Simulation summary

Compound  Space group  Case  Method  Remark  Result
platinum  Fm-3m  interstitial helium diffusion, under 1 bar of He, as if the solution stayed dilute and no compound formed  r²SCAN + harmonic transition-state theory  not checked against measurements; run without spin, though r2SCAN would give the crystal moments; in at least one functional the barrier is too small to resolve; rough, as the barrier is comparable to kT  log10 of the permeability in atoms/(m s) (100 °C) -51.9; log10 of the permeability in atoms/(m s) (400 °C) -21.4; log10 of the permeability in atoms/(m s) (800 °C) -7.3
Mo3Al  Pm-3n  B migration by the interstitial mechanism, under 1 bar each of B2H6 and H2, as if the solution stayed dilute and no compound formed  RPBE + harmonic transition-state theory on rescaled r²SCAN geometries and vibrations  not checked against measurements  log10 of the permeability in atoms/(m s) (100 °C) -9.9; log10 of the permeability in atoms/(m s) (400 °C) 6.9; log10 of the permeability in atoms/(m s) (800 °C) 14.8
nickel monosilicide  Pnma  interstitial iodine diffusion, at rest I takes a site of Si and pushes that atom out, in the fastest direction, along [010], under 1 bar each of HI and H2, as if the solution stayed dilute and no compound formed  PBEsol + harmonic transition-state theory on rescaled r²SCAN geometries and vibrations  not checked against measurements; the lowest interstitial has a host atom off its site, which may take a high barrier to reach; the small cell strains the interstitial, raising its energy; the small cell strains the saddle, raising its energy; one saddle of the network is mostly a move of host atoms, with an assumed prefactor  log10 of the permeability in atoms/(m s) (100 °C) -96.6; log10 of the permeability in atoms/(m s) (400 °C) -46.1; log10 of the permeability in atoms/(m s) (800 °C) -22.6
titanium carbide  Fm-3m  interstitial helium diffusion, at rest He takes a site of C and pushes that atom out, under 1 bar of He, as if the solution stayed dilute and no compound formed  PBEsol + harmonic transition-state theory on rescaled r²SCAN geometries and vibrations  not checked against measurements; reaching this path from the most stable site may cost more  log10 of the permeability in atoms/(m s) (100 °C) -64.3; log10 of the permeability in atoms/(m s) (400 °C) -28.4; log10 of the permeability in atoms/(m s) (800 °C) -11.8
dimolybdenum carbide  Pbcn  interstitial sulfur diffusion, at rest S takes a site of C and pushes that atom out, in the fastest direction, along [001], under 1 bar each of H2S and H2, as if the solution stayed dilute and no compound formed  RPBE + harmonic transition-state theory on rescaled r²SCAN geometries and vibrations  not checked against measurements; the lowest interstitial has a host atom off its site, which may take a high barrier to reach; in the undisturbed crystal it would dissolve less, bind to vacancies more strongly and perhaps move faster; one saddle of the network is mostly a move of host atoms, with an assumed prefactor; reaching this path from the most stable site may cost more  log10 of the permeability in atoms/(m s) (100 °C) -42.9; log10 of the permeability in atoms/(m s) (400 °C) -15.2; log10 of the permeability in atoms/(m s) (800 °C) -2.2
niobium nitride  P-6m2  interstitial fluorine diffusion, in the fastest direction, along [001], under 1 bar each of HF and H2, as if the solution stayed dilute and no compound formed  r²SCAN+rVV10 + harmonic transition-state theory on rescaled r²SCAN geometries and vibrations  not checked against measurements  log10 of the permeability in atoms/(m s) (100 °C) -66.3; log10 of the permeability in atoms/(m s) (400 °C) -29.0; log10 of the permeability in atoms/(m s) (800 °C) -11.6
vanadium disilicide  P6222  interstitial carbon diffusion, in the fastest direction, within the (001) plane, under 1 bar each of CH4 and H2, as if the solution stayed dilute and no compound formed  r²SCAN + harmonic transition-state theory  not checked against measurements; reaching this path from the most stable site may cost more  log10 of the permeability in atoms/(m s) (100 °C) -38.4; log10 of the permeability in atoms/(m s) (400 °C) -9.1; log10 of the permeability in atoms/(m s) (800 °C) 4.7
Mo3Si  Pm-3n  N migration by the interstitial mechanism, under 1 bar of N2, as if the solution stayed dilute and no compound formed  r²SCAN+rVV10 + harmonic transition-state theory on rescaled r²SCAN geometries and vibrations  not checked against measurements  log10 of the permeability in atoms/(m s) (100 °C) -22.5; log10 of the permeability in atoms/(m s) (400 °C) -4.4; log10 of the permeability in atoms/(m s) (800 °C) 4.2
IrSi  Pnma  I migration by the interstitial mechanism, at rest I takes a site of Si and pushes that atom out, in the fastest direction, along [001], under 1 bar of I2, as if the solution stayed dilute and no compound formed  r²SCAN + harmonic transition-state theory  not checked against measurements; the lowest interstitial has a host atom off its site, which may take a high barrier to reach; the small cell strains the interstitial, raising its energy; the small cell strains the saddle, raising its energy; one saddle of the network is mostly a move of host atoms, with an assumed prefactor; a lower path may have been missed; reaching this path from the most stable site may cost more  log10 of the permeability in atoms/(m s) (100 °C) -103.0; log10 of the permeability in atoms/(m s) (400 °C) -49.5; log10 of the permeability in atoms/(m s) (800 °C) -24.6
NbB2  P6/mmm  H migration by the interstitial mechanism, no tunneling, in the fastest direction, within the (001) plane, under 1 bar of H2, as if the solution stayed dilute and no compound formed  r²SCAN+rVV10 + harmonic transition-state theory on rescaled r²SCAN geometries and vibrations  not checked against measurements; the real crystal is probably full of vacancies, unlike this ideal one  log10 of the permeability in atoms/(m s) (100 °C) -18.4; log10 of the permeability in atoms/(m s) (400 °C) -1.8; log10 of the permeability in atoms/(m s) (800 °C) 5.9
ruthenium dioxide  P42/mnm  interstitial boron diffusion, in the fastest direction, along [001], under 1 bar each of B2H6 and H2, as if the solution stayed dilute and no compound formed  r²SCAN + harmonic transition-state theory  not checked against measurements; run without spin, though r2SCAN would give the crystal moments; beyond the dilute limit, so only a formal value  log10 of the permeability in atoms/(m s) (100 °C) 37.9; log10 of the permeability in atoms/(m s) (400 °C) 33.3; log10 of the permeability in atoms/(m s) (800 °C) 31.3
trinickel aluminide  Pm-3m  interstitial nitrogen diffusion, under 1 bar each of NH3 and H2, as if the solution stayed dilute and no compound formed  r²SCAN+rVV10 + harmonic transition-state theory on rescaled r²SCAN geometries and vibrations  not checked against measurements; run without spin, though r2SCAN would give the crystal moments; beyond the dilute limit, so only a formal value  log10 of the permeability in atoms/(m s) (400 °C) 4.4; log10 of the permeability in atoms/(m s) (800 °C) 12.0